Compound & System & Functional & Remark & Highest occupied state of the slab's upper half relative to the vacuum level [eV] & Local LUMO energy in the slab's upper half (vacuum level as zero) [eV] \\
\hline
amorphous HfO$_{2}$ with 10.0 oxygen atoms per nm² of its clean surface exchanged for fluorine at 2 F per O & 1.20 nm² cell & r²SCAN+rVV10 & a rebuilt layer, which a real surface needn't reach; one patch of a glass that a learned potential made; the slab may be too thin & -9.02 & -4.45 \\
a rearranged form of amorphous Si3N4 with NH2 and NH, after replacing 3.4 NH2 per nm² by Br & 1.16 nm² cell & r²SCAN+rVV10 & a rebuilt layer, which a real surface needn't reach; one patch of a glass that a learned potential made & -6.18 & -1.88 \\
initially bare AlN(10-10), after replacing 1.1 N per nm² by 3 Cl each & 0.93 nm² cell & r²SCAN+rVV10 & - & -7.16 & -3.42 \\